Compound, Space group, System, Functional, Remark, Result
Ca2PdAu, Fm-3m, -, DFT-r2SCAN, -, D(E) averaged from about 0.2 eV below to about 0.2 eV above EF 0.462 states/eV per atom; mean Fermi velocity ⟨vF⟩ 7.037 10⁵ m/s
TiNb5In2, I4/mmm, -, mBEEF, -, D(E) averaged from about 0.2 eV below to about 0.2 eV above EF 0.665 states/eV per atom
ZrMo2SiC4, P3m1, "(10-10) biaxial strain, ε = -0.5%", DFT-r2SCAN, -, D(E) averaged from about 0.2 eV below to about 0.2 eV above EF 0.322 states/eV per atom; strain energy Es 0.604 meV/atom; mean biaxial stress (tension positive) -1.465 GPa
CaScLi2Ga2, P-3m1, -, DFT-HSE06, -, D(E) averaged from about 0.2 eV below to about 0.2 eV above EF 0.449 states/eV per atom
Sr2PtP, Amm2, -, vdW-DF2, -, D(E) averaged from about 0.2 eV below to about 0.2 eV above EF 0.872 states/eV per atom; mean Fermi velocity ⟨vF⟩ 2.216 10⁵ m/s
RhZn2Al6, P-62m, -, DFT (LDA), doubtful, D(E) averaged from about 0.2 eV below to about 0.2 eV above EF 0.361 states/eV per atom
W3VCN, Imm2, -, optB86b-vdW, -, D(E) averaged from about 0.2 eV below to about 0.2 eV above EF 0.408 states/eV per atom
body-centered tetragonal In, -, -, AM05, "doubtful: the k-mesh, or the interpolation on it, may be too coarse", D(E) averaged from about 0.2 eV below to about 0.2 eV above EF 0.434 states/eV per atom
YRh4CuGa2, P4/mmm, -, MS0, -, D(E) averaged from about 0.2 eV below to about 0.2 eV above EF 0.418 states/eV per atom
WNi3Mg2, P4/mmm, -, TPSS, -, D(E) averaged from about 0.2 eV below to about 0.2 eV above EF 0.580 states/eV per atom
ZrIn3, I4/mmm, "(001) biaxial strain, ε = -1.2%", r²SCAN+D3(BJ)-ATM, -, D(E) averaged from about 0.2 eV below to about 0.2 eV above EF 0.303 states/eV per atom; mean Fermi velocity ⟨vF⟩ 7.321 10⁵ m/s; strain energy Es 4.224 meV/atom; mean biaxial stress (tension positive) -2.661 GPa
V5Cr, P4/mmm, -, HISS, -, D(E) averaged from about 0.2 eV below to about 0.2 eV above EF 0.987 states/eV per atom
YPt2B2C, I4/mmm, -, r²SCAN-L, -, D(E) averaged from about 0.2 eV below to about 0.2 eV above EF 0.352 states/eV per atom
TiAl2, Cmmm, -, rev-vdW-DF2, -, D(E) averaged from about 0.2 eV below to about 0.2 eV above EF 0.445 states/eV per atom
Nb5Ga, P2/m, +0.75% axial strain in the [100] direction, DFT-r2SCAN, -, D(E) averaged from about 0.2 eV below to about 0.2 eV above EF 0.834 states/eV per atom
La2CuO2, I4/mmm, -, mBEEF, -, D(E) averaged from about 0.2 eV below to about 0.2 eV above EF 0.353 states/eV per atom